{"compound": "interstitial H in non-crystalline In-Mg oxide of metal ratio In:Mg = 5:1", "system": "Q = +1, μ3-hydroxo, r(In–O) = 2.23, 2.36 Å, r(Mg–O) = 2.35 Å, shortest r(H···O′) = 2.21 Å", "method": "r2SCAN meta-GGA", "remark": "a learned potential made the glass; this method's wavenumbers just missed their lab check", "harmonic vibrational frequency of the O-H stretch [1/cm]": 3584, "bond length d(O-H) [Å]": 0.975, "q_Bader(H) [e]": 0.57}
{"compound": "interstitial H in amorphous In-Sn-Zn oxide (In:Sn:Zn = 4:1:1)", "system": "charge +1, as a hydroxyl whose O is bonded to In at 2.19 Å, In at 2.22 Å, In at 2.57 Å, with the next O 2.31 Å from H", "method": "r2SCAN meta-GGA", "remark": "a learned potential made the glass; this method's wavenumbers just missed their lab check", "harmonic vibrational frequency of the O-H stretch [1/cm]": 3695, "bond length d(O-H) [Å]": 0.969, "q_Bader(H) [e]": 0.58}
{"compound": "interstitial H in non-crystalline In-Si oxide of metal ratio In:Si = 14:1", "system": "-1 charge state, OH with O bonded to In×2 (2.15/2.24 Å), d(H···O) = 1.72 Å to the next O", "method": "r2SCAN meta-GGA", "remark": "a learned potential made the glass; this method's wavenumbers just missed their lab check", "harmonic vibrational frequency of the O-H stretch [1/cm]": 3290, "bond length d(O-H) [Å]": 0.985, "q_Bader(H) [e]": 0.60}
{"compound": "interstitial H in amorphous In-Al-Zn oxide (In:Al:Zn = 3:1:2)", "system": "charge -1, as a hydroxyl whose O is bonded to In at 2.20 Å, In at 2.29 Å, In at 2.63 Å, with the next O 2.33 Å from H", "method": "r2SCAN meta-GGA", "remark": "a learned potential made the glass; this method's wavenumbers just missed their lab check", "harmonic vibrational frequency of the O-H stretch [1/cm]": 3556, "bond length d(O-H) [Å]": 0.977, "q_Bader(H) [e]": 0.58}
{"compound": "interstitial hydrogen in amorphous gallium tin zinc oxide (Ga:Sn:Zn = 1:2:4)", "system": "q = +1, hydroxyl with O–Zn = 1.97 Å and O–Sn = 2.07 Å, next O at 1.87 Å from H", "method": "r2SCAN meta-GGA", "remark": "a learned potential made the glass; this method's wavenumbers just missed their lab check", "harmonic vibrational frequency of the O-H stretch [1/cm]": 3519, "bond length d(O-H) [Å]": 0.975, "q_Bader(H) [e]": 0.61}
{"compound": "interstitial hydrogen in amorphous indium magnesium zinc oxide (In:Mg:Zn = 3:1:2)", "system": "charge +1, hydroxyl O bonded to In at 2.18 and 2.19 Å and Mg at 2.38 Å, next O at 1.64 Å from H", "method": "r2SCAN meta-GGA", "remark": "a learned potential made the glass; this method's wavenumbers just missed their lab check", "harmonic vibrational frequency of the O-H stretch [1/cm]": 3056, "bond length d(O-H) [Å]": 0.997, "q_Bader(H) [e]": 0.59}
{"compound": "interstitial H in non-crystalline In-Sb oxide of metal ratio In:Sb = 5:1", "system": "q = +1, hydroxyl with O–In = 2.09 Å and O–Sb = 2.13 Å, next O at 1.79 Å from H", "method": "r2SCAN meta-GGA", "remark": "a learned potential made the glass; this method's wavenumbers just missed their lab check", "harmonic vibrational frequency of the O-H stretch [1/cm]": 3218, "bond length d(O-H) [Å]": 0.991, "q_Bader(H) [e]": 0.63}
{"compound": "interstitial H in non-crystalline In-W oxide of metal ratio In:W = 5:1", "system": "+1 charge state, OH with O bonded to In×3 (2.14/2.27/2.30 Å), d(H···O) = 1.98 Å to the next O", "method": "r2SCAN meta-GGA", "remark": "a learned potential made the glass; this method's wavenumbers just missed their lab check", "harmonic vibrational frequency of the O-H stretch [1/cm]": 3544, "bond length d(O-H) [Å]": 0.975, "q_Bader(H) [e]": 0.61}